First-principles data

rev-vdW-DF2 predicts that SiH3CH3 adsorbed on Co/Si-terminated CoSi(100) precovered with 1.9 (EtCp) per nm² (1.56 nm² cell) (remark: this method missed its lab check on clean surfaces; it may split as it lands; the clean surface's cell may differ in width) has an adsorption energy difference from the bare surface (positive if weaker) of 0.06 eV.